## Sc-doped polar orthorhombic HfO2 (Pca2₁) with Sc on 6.25% of cation sites and charge-compensating vacancies on 1.56% of O sites, film orientation (111), biaxial strain +2%, one Hf30Sc2O63 SQS, switching path: uniform, via Pbcm, oxygen through the cation planes
LDA results
remark: the same calculation in r2SCAN+rVV10 missed its lab check; real films switch at far lower fields
homogeneous-switching coercive field from the path's steepest slope, forward: 20.5 MV/cm
ideal coercive field from the steepest point of the switching energy profile, backward: 20.5 MV/cm

## monoclinic ZrO2 (space group P21/c), Sc on Zr's site next to Ti on Zr's site, charge -1, atom: O with 1 Ti at 1.83 Å, 1 Sc at 2.16 Å and 1 Zr at 2.19 Å, 1.8 Å from the defect
HSE06 ΔSCF on r2SCAN geometries results
remark: such values missed their lab check
O 1s XPS chemical shift vs. the equivalent site in the defect-free crystal: -0.14 eV
ΔEB(O 1s) relative to the perfect-crystal O site average: -0.39 eV

## oxygen vacancy near the Al2SiO5/GaN(0001) interface, d = 1.1 Å into a-Al2SiO5 from interface 2 (GaN N face (000-1) / Al2SiO5), site bonded to 2×Al + 1×Si
TASK results
remark: one site in one model; a metastable level in HSE06; the same calculation in HSE06 missed its lab check
+1/0 trap level above the GaN valence band edge: 1.30 eV

## sapphire (alumina), Al vacancy next to a Hf-for-Al substitution, charge -1, spin 1/2, about C1 symmetry, nucleus: Hf with 6 O at 1.89 to 2.23 Å, part of the defect, 7.06 Å from the atom with the most spin
r2SCAN on HSE06 geometries results
remark: the isotropic part lacks core polarization
isotropic hyperfine coupling constant of ¹⁷⁷Hf: -0.16 MHz
dipolar ¹⁷⁷Hf hyperfine coupling constant T (A∥ = a_iso + 2T): 0.07 MHz

## amorphous InGaZnO4 with 6.9 OH per nm², reaction O-SnCl3* + H2O → O-SnCl2(OH)* + HCl (co-reactant's ligand exchange; following O-H* + SnCl4 → O-SnCl3* + HCl; the grafted Sn is bonded to one O and one OH of the surface), 1.16 nm² cell
r2SCAN+rVV10 results
remark: one patch of a glass that a learned potential made
position of the slab's highest filled level on the vacuum scale prior to the reaction step: -7.39 eV
E_LUMO of the slab vs. vacuum (before the step): -5.21 eV
post-reaction HOMO level of the slab relative to E_vac (any gaseous by-product removed): -6.94 eV
post-reaction slab LUMO (vs. vacuum, any volatile product removed): -4.74 eV

## WO(C6H6)* → WO* + C6H6* on W(110)
harmonic transition-state theory on r2SCAN+rVV10//rev-vdW-DF2 results
remark: the same calculation in rev-vdW-DF2 missed its lab check on barriers; an adsorbate's ring lies on the surface, and has nearly left its metal
log10 of the rate constant of the forward reaction in s⁻¹ at 200 °C: 1.9
log10 of the rate constant of the forward reaction in s⁻¹ at 300 °C: 3.9
log10 of the rate constant of the forward reaction in s⁻¹ at 400 °C: 5.3

## 4H-SiC(0001), with one OH on each top Si atom, band of the Si-O stretch of OH bonded to Si (the lower in wavenumber of 2 such; 10 modes per cell) at the reacting site before the step O-H* + HfCl4 → O-HfCl3* + HCl, 1.0 nm² cell
PBEsol results
remark: not checked against measurements; an idealized termination
infrared intensity per cell for polarization perpendicular to the surface: 0.6 km/mol

## wurtzite ZnO (space group P63mc), interstitial Na, charge +1, no free-carrier scattering, 1e20 defects/cm³
r2SCAN + T-matrix and Boltzmann transport results
remark: this method missed its lab check on dopants that give free carriers; the defect's scattering is probably a little low
average defect scattering rate of 1.5 THz phonons from the force-constant difference alone: 2.7 ns⁻¹
average defect scattering rate of 2 THz phonons from the force-constant difference alone: 11 ns⁻¹
average defect scattering rate of 3 THz phonons from the force-constant difference alone: 61 ns⁻¹
average defect scattering rate of 4 THz phonons from the force-constant difference alone: 83 ns⁻¹

## rutile germanium dioxide, Tc-for-Ge substitution, charge +1, spin 1, about C2h symmetry, nucleus: Ge with 6 O at 1.85 to 1.91 Å, 2.93 Å from the atom with the most spin, mean of 2 alike
DD-PBE0 on HSE06 geometries results
remark: the ground state is unsure; the isotropic part lacks core polarization
isotropic hyperfine coupling A_iso of the ⁷³Ge nucleus: -15.9 MHz
⁷³Ge dipolar hyperfine constant T (A∥ = a_iso + 2T): -0.51 MHz

## amorphous indium-zinc oxide (5:1 In:Zn), O atom (neighbours In at 2.12 Å (which has 5 O), In at 2.19 Å (4 O), In at 2.33 Å (5 O), Zn at 2.37 Å (4 O); 2.43 Å from the defect) at an O vacancy (charge +2; the missing O was bonded to 3 In; nearest metals In at 2.3 Å, In at 2.5 Å, In at 2.8 Å, In at 3.2 Å and In at 3.2 Å)
r²SCAN results
remark: not checked against measurements; a learned potential made the glass; without the cell's charged background, about 0.2 eV higher per unit of positive charge; with the core hole its sign may differ
initial-state O 1s core-level binding energy shift relative to the O average in the defect-free film: 1.40 eV
O 1s binding energy shift in the initial-state approximation, relative to the same atom without the defect: 0.58 eV

## single B adatom on one-layer WSe2
PBEsol results
remark: not checked against measurements; the adatom is metastable, as it's lower once it enters or rearranges the surface
ΔE_ads from the free atom (negative = exothermic): -2.604 eV

## amorphous Al2O3 on an amorphous InGa3Zn2O8 substrate, O atom (bonded to 2 Al at 1.76 to 1.78 Å and 1 Ga at 1.85 Å; 2.0 Å from the defect's centre; 0.5 Å into the amorphous Al2O3 from the interface) at an O vacancy (charge +2; 1.9 Å into the amorphous Al2O3 from the interface) in a stack
PBEsol ΔSCF on HSE06 geometries results
remark: atoms' shifts narrowly missed their lab check; one small model of the interface
O 1s CLS vs. mean BE inside defect-free a-Al2O3: 0.62 eV
O 1s initial-state shift with respect to the average binding energy in the interior of the amorphous Al2O3 without the defect: 0.85 eV
final-state contribution to the O 1s core-level shift relative to the mean line inside defect-free amorphous Al2O3: -0.23 eV

## amorphous indium-zinc oxide (2:1 In:Zn), O atom (bonded to 4 In; 2.92 Å from the defect) at an O vacancy holding two H (charge +2; as one H on metal and a hydroxyl; the missing O was bonded to 2 In and 2 Zn; nearest metals Zn at 2.2 Å, In at 2.2 Å, Zn at 2.3 Å, In at 2.6 Å and In at 2.9 Å)
r²SCAN results
remark: not checked against measurements; a learned potential made the glass; includes a lasting rearrangement of the glass; without the cell's charged background, about 0.2 eV higher per unit of positive charge; with the core hole its sign may differ
initial-state O 1s core-level binding energy shift relative to the O average in the defect-free film: -0.07 eV
O 1s binding energy shift in the initial-state approximation, relative to the same atom without the defect: -0.04 eV

## the reaction AlH(CH3)2* + RuCl4* → AlH(CH3)2Cl* + RuCl3* on Al/Ru-terminated RuAl(110)
rev-vdW-DF2 results
remark: close to its periodic image, so may depend on the cell's size; the barrier may be too low, as DFT didn't follow the whole path
breaking Ru-Cl bond distance at the TS: 3.57 Å
Al-Cl bond length in the transition state (forming bond): 3.00 Å
magnitude of the imaginary frequency at the transition state in the rigid-slab approximation: 66 1/cm
q_Bader(ads) at the TS: -1.67 e
zero-point energy correction to the forward activation energy: 0.00 eV

## the reaction MoH2Cp2* + H* → MoH2(Cp)* + CpH* on Si-terminated Mo5Si3(110)
optB88-vdW//rev-vdW-DF2 results
remark: the same calculation in rev-vdW-DF2 missed its lab check; the path may rise further; only an estimate, as no saddle converged
ETS − EIS, with the reactants adsorbed separately as the initial state: 1.37 eV

## NH2/NH-terminated a-Si3N4 with 1.7 HF/nm² adsorbed (rearranged structure), removal of one surface atom as NH3(g), A = 1.16 nm² per surface cell
HSE06//r2SCAN+rVV10 results
remark: not checked against measurements; a rebuilt layer, which a real surface needn't reach; an upper bound; one patch of a glass that a learned potential made; the starting surface has a lower form
removal energy of the most easily removed site found, with surface species providing any ligands: 1.40 eV

## a free-standing (-111) film of 6 cation layers cut from monoclinic (P21/c) ZrO2, bare, doped with 2 Sm for Zr and 1 O vacancy per 44 Å² cell, dopants in the second cation layer
one-shot HSE06 on r2SCAN+rVV10 orbitals and geometries results
remark: not checked against measurements; includes a move of the O vacancy to the surface; the k-mesh can miss a band edge; 4f levels left out
E_vac − E_VBM at the surface closest to the dopants: 7.33 eV
ionization energy at the surface far from the dopants: 7.59 eV
EA (surface nearest the dopants): 2.10 eV
depth of the conduction band minimum below the vacuum level of the far face: 2.36 eV
computed band gap (counting any surface states): 5.23 eV

## wurtzite gallium nitride (space group P6_3mc, No. 186), Fe-for-Ga substitution next to an As-for-N substitution, charge -1, spin 2, about C1 symmetry, nucleus: As with 3 Ga at 2.26 Å and 1 Fe at 2.31 Å, part of the defect, 2.31 Å from the atom with the most spin
r2SCAN on HSE06 geometries results
remark: the isotropic part lacks core polarization; in a test radical the isotropic part was over 25% off the all-electron value
⁷⁵As isotropic hyperfine coupling constant a_iso: 82.6 MHz
⁷⁵As anisotropic hyperfine constant b (A∥ = a + 2b): 3.43 MHz

## bare m-HfO2(-111), band of the antisymmetric Si-Cl stretch of Cl bonded to Si (one mode per cell) at the reacting site after the step SiCl4 → SiCl3* + Cl*, A_cell = 1.3 nm²
r2SCAN+rVV10 results
remark: the product may have lower forms
average length of the stretching bonds: 2.024 Å
bond-parallel Cartesian force constant k∥ between the two bonded atoms: 15.8 eV/Å²

## (Ca, Sn) co-doped layered hexagonal GaN with 12.5% Ca and 12.5% Sn on the cation sites, layers held flat, no applied stress, one SQS realization with cell contents Ga36Ca6Sn6N48
r2SCAN+rVV10 results
effective number of nearest neighbors of N: 3.6
mean N bond length: 2.005 Å

## (101) surface of α-cristobalite SiO2 with 4.9 Q³ silanols/nm², band of the O-H stretch of weakly hydrogen-bonded OH bonded to Si (one mode per cell) at the reacting site before the step O-MoCl4* + H2O → O-MoCl3(OH)* + HCl (earlier: MoCl5 binds at O-H and loses Cl as HCl), A_cell = 1.6 nm²
PBEsol results
remark: not checked against measurements
infrared intensity per cell for polarization perpendicular to the surface: 3.4 km/mol

## diamond cubic silicon, substitutional Ga impurity next to a substitutional B impurity, total magnetic moment 0 μB for q = 0 and 1 μB for q = -1
DD-r2SCAN results
remark: the spin is unsure; from an extrapolated curve; such barriers missed their lab check, and real ones can be far lower
classical hole-capture energy barrier from the crossing of the configuration-coordinate curves, initial charge -1: 0.01 eV

## amorphous mixed oxide of indium, gallium and zinc in the atomic proportions 2:1:1, O atom (bonded to 2 In, 1 Ga and 1 Zn; 3.87 Å from the defect) at an O vacancy with one H 2.1 Å away (charge -1; as H on metal; the missing O was bonded to 2 In and 1 Ga; the metals nearest to the vacant site are Ga at 1.5 Å, In at 1.7 Å, In at 2.3 Å, Ga at 3.8 Å and In at 3.9 Å)
LAK on r2SCAN geometries results
remark: such values missed their lab check; a learned potential made the glass; metals trap two of the electrons, and in HSE06 such forms are almost never as stable as charge +1
¹⁷O C_Q: 2.07 MHz

## amorphous gallium-zinc oxide (2:1 Ga:Zn), O atom (bonded to 3 Ga and 1 Zn; 3.16 Å from the defect) at an O vacancy (charge 0; the missing O was bonded to 3 Ga; nearest metals Ga at 1.3 Å, Ga at 1.8 Å, Ga at 2.9 Å, Zn at 3.4 Å and Ga at 3.5 Å)
LAK on r2SCAN geometries results
remark: such values missed their lab check; a learned potential made the glass; includes a lasting rearrangement of the glass; the sign means little, as η is near 1
¹⁷O C_Q: -2.54 MHz